First-principles data

## an O vacancy near the interface of SiO2 on the polar faces of 4H-SiC (model 3), 0.6 Å into the amorphous SiO2 from interface 2, the C face, (000-1), of 4H-SiC against SiO2, at a site bonded to 1 C + 1 Si
HSE06 results
remark: one site in one model; one charge is only metastable; not converged with the cell's size; this method missed its lab check; includes rebonding
vertical charge transition level (charge +1 to 0) above the valence-band maximum of 4H-SiC: 2.08 eV
reorganisation energy released in charge state 0 after vertical charge transition from +1: 3.75 eV
offset ΔQ of the potential energy minima in the configuration coordinate diagram, +1/0: 11.8 amu^½ Å